Compound	Case	Theory	Remark	q_IAO(O) in the ground state [e]
amorphous HfO2 on amorphous SiO2	O atom (bonded to 1 H at 0.97 Å and 3 Hf at 2.15 to 2.33 Å; bonded to the added H; 4.4 Å into the amorphous HfO2 from the interface) at interstitial H (charge +1; 4.6 Å into the amorphous HfO2 from the interface) in a stack	hybrid DFT (HSE06)	one small model of the interface	-0.72